Simulation summary

With RPBE, we obtain for bcc W Σ3 (112)[1-10] symmetric tilt grain boundary containing P solute (0.74 nm² per solute atom) (remark: only its sign in r2SCAN was checked against measurements) a Rice-Wang change in work of separation per solute atom, solute at its most stable site on either fracture surface (negative if embrittling) of -2.99 eV. With r²SCAN, we obtain for Cu_Ni substitutional defect at the coincidence-site interface of NiAl(110) and cubic (3C) SiC(111) with Si termination (solute coverage 1 atom per 1.16 nm², 10:14 coincidence cell, 10.9° rotation, SiC strained 1.4% and -0.6%) (remark: this method missed its lab check; an idealized interface, with no sites tried inside the SiC) a ΔW<sub>sep</sub> per solute atom (Rice-Wang), solute on the NiAl fracture surface, negative for embrittlement of -0.14 eV and a ΔW<sub>sep</sub>/A, solute on the NiAl fracture surface of -0.02 J/m². With RPBE, we obtain for interstitial F at the metastable form of the coincidence interface of RuAl(110) with O-terminated α-quartz SiO2(0001) (solute coverage 1 atom per 1.26 nm², 10:6 coincidence cell, 0° rotation, SiO<sub>2</sub> strained 1.1% and -1%) (remark: the same calculation in r2SCAN missed its lab check; an idealized interface, with no sites tried inside the SiO2; the partner has distorted; the clean interface may be only metastable; the host has moments that may be an artifact; the interface was relaxed in a higher electronic state; the fracture surfaces are metastable; the conductor would break within itself first; the bare oxygen-rich face may have a lower form) a ΔW<sub>sep</sub> per solute atom (Rice-Wang), solute on the RuAl fracture surface, negative for embrittlement of -1.09 eV. Calculations on interfacial Fe in the Ru(0001)/β-Si<sub>3</sub>N<sub>4</sub>(0001) coincidence-lattice supercell (solute coverage 1 atom per 1.58 nm², 25:3 coincidence cell, 30° rotation, Si<sub>3</sub>N<sub>4</sub> strained 2.6% and 2.6%) with RPBE (remark: the same calculation in r2SCAN missed its lab check; an idealized interface, with no sites tried inside the Si3N4; the fracture surfaces are metastable; includes a transfer of charge that parted faces wouldn't have) yield a ΔW<sub>sep</sub> per solute atom (Rice-Wang), solute on the Si<sub>3</sub>N<sub>4</sub> fracture surface, negative for embrittlement of 0.83 eV. With RPBE, we obtain for P replacing Al at the coincidence heterointerface of RuAl(110) and the Ta-terminated (0001) face of WC-prototype TaN (solute coverage 1 atom per 1.51 nm², 6:10 coincidence cell, 24.7° rotation, TaN strained 1.6% and -0.5%) (remark: the same calculation in r2SCAN missed its lab check; an idealized interface, with no sites tried inside the TaN; the conductor would break within itself first) a ΔW<sub>sep</sub> per solute atom (Rice-Wang), solute on the RuAl fracture surface, negative for embrittlement of -0.07 eV. With RPBE, we obtain for the Ta_Si substitution at the CSL Σ5 (310)[001] symmetric tilt boundary in CaF2-structured CoSi<sub>2</sub> (0.89 nm² per solute atom) (remark: not checked against measurements; the fracture surfaces are metastable; the host has moments that may be an artifact) a Rice-Wang change in work of separation per solute atom, solute left in its as-cleaved position (negative if embrittling) of 0.87 eV. With RPBE, we obtain for titanium substituting for aluminum at the coincidence interface of Al<sub>3</sub>Sc(111) with N-terminated wurtzite-type AlN(000-1) (solute coverage 1 atom per 1.16 nm², 4:13 coincidence cell, 13.9° rotation, AlN strained 3.2% and 3.2%) (remark: the same calculation in r2SCAN missed its lab check; an idealized interface, with no sites tried inside the AlN; the conductor would break within itself first; the fracture surfaces are metastable) a ΔW<sub>sep</sub> per solute atom (Rice-Wang), solute on the Al<sub>3</sub>Sc fracture surface, negative for embrittlement of 0.54 eV. With GGA-PBEsol, we obtain for Ag segregant at the Ti-terminated Ru(0001)/TiN(111) coincidence interface (solute coverage 1 atom per 1.01 nm², 16:13 coincidence cell, 13.9° rotation, TiN strained 0.3% and 0.3%) (remark: the same calculation in r2SCAN missed its lab check; an idealized interface, with no sites tried inside the TiN; the conductor would break within itself first) a Rice-Wang strengthening energy per solute atom (positive = strengthening, negative = embrittling), solute remaining on the Ru surface of -1.01 eV. Calculations on B at the coincidence interface of Cu(111) with Ti-terminated TiN(111) (one solute atom per 0.66 nm², matched at 4:3 surface cells, rotated by 30°, TiN strained by -2.4% and -2.4%) with GGA-PBEsol (remark: the same calculation in r2SCAN missed its lab check; an idealized interface, with no sites tried inside the TiN; the conductor would break within itself first) yield a ΔW<sub>sep</sub> per solute atom (Rice-Wang), solute on the TiN fracture surface, negative for embrittlement of 0.49 eV. With r²SCAN, we obtain for magnesium substituting for cobalt at the coincidence interface between Si-terminated CoSi<sub>2</sub>(111) and Ta-terminated WC-type TaN(0001) (solute coverage 1 atom per 0.86 nm², 7:12 coincidence cell, 10.9° rotation, TaN strained -2.2% and -2.2%) (remark: this method missed its lab check; an idealized interface, with no sites tried inside the TaN; the conductor would break within itself first) a ΔW<sub>sep</sub> per solute atom (Rice-Wang), solute on the TaN fracture surface, negative for embrittlement of -1.25 eV and a ΔW<sub>sep</sub>/A, solute on the TaN fracture surface of -0.23 J/m². Calculations on Pd at the coincidence interface of Cu(111) with Al-terminated wurtzite AlN(0001) (one solute atom per 0.72 nm², matched at 13:9 surface cells, rotated by 13.9°, AlN strained by -2.2% and -2.2%) with RPBE (remark: the same calculation in r2SCAN missed its lab check; an idealized interface, with no sites tried inside the AlN; the conductor would break within itself first; includes a transfer of charge that parted faces wouldn't have) yield a ΔW<sub>sep</sub> per solute atom (Rice-Wang), solute on the AlN fracture surface, negative for embrittlement of -0.86 eV. With RPBE, we obtain for Cu at the coherent Ir(111)/Ru(0001) interface (one solute atom per 0.77 nm², with Ru strained 0.5% and 0.5% to fit a 1:1 surface-cell match at 0° rotation) (remark: the same calculation in r2SCAN missed its lab check; an idealized interface, with no sites tried inside the Ru; the conductor would break within itself first) a Rice-Wang strengthening energy per solute atom (positive = strengthening, negative = embrittling), solute remaining on the Ru surface of -0.15 eV.